{"compound": "(221) AuCu3-type YPt3 surface", "method": "r2SCAN", "surface energy [J/m²]": 1.87}
{"compound": "Ba3NiNb2O9 (barium nickel niobium oxide)", "space_group": "P-3m1, trigonal", "system": "(11-20)-oriented surface", "method": "r2SCAN", "surface energy [J/m²]": 1.15}
{"compound": "(102) anatase-type ZrO2 surface", "space_group": "I4_1/amd, tetragonal", "method": "r2SCAN", "surface energy [J/m²]": 1.22, "experiment": "ZrO2 (monoclinic, P21/c): mean surface energy 2.9 J/m² (surface enthalpy, hydrated surface, averaged over facets, calorimetry on nanoparticles)"}
{"compound": "Mo3I8", "space_group": "P21/c", "system": "(011) surface", "method": "r²SCAN+rVV10", "surface energy [J/m²]": 0.22}
{"compound": "(111) intermetallic YNiCu surface", "space_group": "Pmma, orthorhombic", "system": "nonmagnetic calculation", "method": "r2SCAN", "surface energy [J/m²]": 1.26}
{"compound": "Pb2Se5", "space_group": "P1", "system": "(110) surface", "method": "r²SCAN+rVV10", "surface energy [J/m²]": 0.35}
{"compound": "(011) β-YF3 surface", "method": "r2SCAN", "surface energy [J/m²]": 0.90}
{"compound": "(112) intermetallic ZrNiAu surface", "space_group": "Pnma, orthorhombic", "system": "nonmagnetic calculation", "method": "r2SCAN", "surface energy [J/m²]": 1.72}
{"compound": "Au2SnSe3", "space_group": "Cc", "system": "(11-1) surface", "method": "r²SCAN+rVV10", "surface energy [J/m²]": 0.36}
{"compound": "Pb3Bi2Te6", "space_group": "R-3m", "system": "(0001) surface", "method": "r²SCAN+rVV10", "surface energy [J/m²]": 0.15}
{"compound": "(110) intermetallic Ir7In surface", "space_group": "Fm-3m, cubic", "method": "r2SCAN", "surface energy [J/m²]": 2.31}
{"compound": "Li2CuCo2O6 (lithium copper cobalt oxide)", "space_group": "C2/m, monoclinic", "system": "(131)-oriented surface", "method": "r2SCAN", "surface energy [J/m²]": 0.95}
{"compound": "NaCo2Al9", "space_group": "P6/mmm", "system": "(10-11) surface, no spin", "method": "r2SCAN", "surface energy [J/m²]": 1.38}
{"compound": "Ba2TiVS6 (barium titanium vanadium sulfide)", "space_group": "P-3m1, trigonal", "system": "(10-10)-oriented surface", "method": "r2SCAN", "surface energy [J/m²]": 0.29}
{"compound": "(01-15) ThB2C surface", "space_group": "R-3m, rhombohedral", "method": "r2SCAN", "surface energy [J/m²]": 1.96}
{"compound": "Ti3PtC (titanium platinum carbide)", "space_group": "R-3c, rhombohedral", "system": "(10-14)-oriented surface", "method": "r2SCAN", "surface energy [J/m²]": 2.44}
{"compound": "Ti2Ge", "space_group": "Pnma", "system": "(111) surface", "method": "r2SCAN", "surface energy [J/m²]": 1.96}
{"compound": "LaPt2Si2 (lanthanum platinum silicide)", "space_group": "P4/nmm, tetragonal", "system": "(103)-oriented surface", "method": "r2SCAN", "surface energy [J/m²]": 1.31}
{"compound": "(201) Ag2PbHgSe2S2 surface", "space_group": "C2, monoclinic", "method": "r²SCAN+rVV10", "surface energy [J/m²]": 0.39}
{"compound": "Ti3Ge2 (titanium germanide)", "space_group": "P4/mbm, tetragonal", "system": "(211)-oriented surface", "method": "r2SCAN", "surface energy [J/m²]": 1.79}
{"compound": "(130) intermetallic GdNiAl2 surface", "space_group": "Cmcm, orthorhombic", "method": "r2SCAN", "surface energy [J/m²]": 1.46}
{"compound": "Cu2HfSn", "space_group": "P63/mmc", "system": "(10-10) surface", "method": "r2SCAN", "surface energy [J/m²]": 1.47}
{"compound": "BaSr4U3O14", "space_group": "Cmce", "system": "(110) surface", "method": "r2SCAN", "surface energy [J/m²]": 1.03}
{"compound": "La5Ru3Ga2", "space_group": "I213", "system": "(100) surface", "method": "r2SCAN", "surface energy [J/m²]": 1.07}
{"compound": "(010) intermetallic V2Cu surface", "space_group": "P2_1/m, monoclinic", "method": "r2SCAN", "surface energy [J/m²]": 2.40}
{"compound": "(0001) InSiTe3 surface", "space_group": "P-31m, trigonal", "method": "r²SCAN+rVV10", "surface energy [J/m²]": 0.14}
{"compound": "(211) B2 ScAl surface", "method": "r2SCAN", "surface energy [J/m²]": 1.50}
{"compound": "TiTa5C3 (titanium tantalum carbide)", "space_group": "C2/m, monoclinic", "system": "(001)-oriented surface", "method": "r2SCAN", "surface energy [J/m²]": 2.92}
{"compound": "(10-1) double perovskite La2MgIrO6 surface", "method": "r2SCAN", "surface energy [J/m²]": 1.50}
{"compound": "(-311) PtGe15Te8Se8 surface", "space_group": "P1, triclinic", "method": "r2SCAN", "surface energy [J/m²]": 0.19}
{"compound": "(133) intermetallic Sr2Pd4Zn5 surface", "space_group": "Fmmm, orthorhombic", "method": "r2SCAN", "surface energy [J/m²]": 0.94}
{"compound": "Mo3NiB3", "space_group": "Cmcm", "system": "(131) surface, no spin", "method": "r2SCAN", "surface energy [J/m²]": 3.23}